Simulation summary

MACE-MPA-0 (machine-learned potential) run on MgScRhPt (P4/nmm) finished: volume = 16.2 Å³ per atom
r2SCAN run on HgZnCuBSe4 (I-4, tetragonal), -0.5% uniaxial strain parallel to [100] finished: volume = 20.9 Å³ per atom
PBEsol run on Mg2TeO5 (Cmcm, orthorhombic) finished: volume = 12.2 Å³ per atom
PBEsol run on Ge2Sn4Se5Te (P3m1, trigonal) finished: volume = 25.5 Å³ per atom
PET-OMAD-S (machine-learned potential) run on Hg8SeTe7 (Pmm2, orthorhombic), ε_biax = +1.2% in the (001) plane finished: volume = 34.0 Å³ per atom
PBEsol run on NbCrMo2C2N2 (P-3m1), -1.5% uniaxial strain along [11-20] finished: volume = 9.7 Å³ per atom
r2SCAN run on MnCrSb2O8 (Cmmm, orthorhombic) finished: volume = 11.0 Å³ per atom
rev-vdW-DF2 run on VSe5 (Cmcm, orthorhombic), spin polarisation off finished: volume = 23.3 Å³ per atom
PET-MAD-S 1.6 (machine-learned potential) run on Sn2Rh3Ca (P6/mmm, hexagonal) finished: volume = 19.9 Å³ per atom
PBEsol run on BiLuO4 (P21/c, monoclinic), -0.5% uniaxial strain parallel to [001] finished: volume = 12.9 Å³ per atom
r2SCAN run on Si7Ge2Sn5 (R3m, rhombohedral), ε_biax = -1.6% in the (10-10) plane finished: volume = 24.9 Å³ per atom
HSE03 run on Pb3Pd2Hf3 (P-62m, hexagonal) finished: volume = 21.3 Å³ per atom